First-principles data

Q: What does r2SCAN+rVV10 shifted to the HSE06 gap give for monoclinic BAsO3 (space group P2_1/c, No. 14)?
A: The refractive index at 589 nm (along b) is 1.79, the refractive index at 589 nm (at 44° from c) is 1.80 and the refractive index at 589 nm (at 28° from a) is 1.88.